## HfO2 [P42/nmc], (100) surface plane, 3.6 Å thick
DFT (LDA) results
ionisation energy: 6.43 eV